formula, space group, case, method, phonon frequency below which 50% of the heat is carried [cm⁻¹], phonon frequency below which 90% of the heat is carried [cm⁻¹]
CrSiSe3, R-3, at 600 K, r2SCAN+rVV10, 54, 99
Ba2O3Sr, No. 70, at a temperature of 300 K, DFT (r2SCAN), 41, 202
Ba2Ge2Se5, No. 62, at a temperature of 300 K, r2SCAN+rVV10, 26, 64
DyFMoO4, No. 14, at a temperature of 300 K, DFT (r2SCAN), 44, 220
monoclinic BiCrO3, -, at a temperature of 300 K, r2SCAN+U, 45, 242
Ca3GaN3, No. 176, at a temperature of 300 K, DFT (r2SCAN), 66, 180
CaPtF6, P-31c, at 300 K, DFT (r2SCAN), 42, 226
HgNaO4P, No. 63, at a temperature of 300 K, DFT (r2SCAN), 59, 205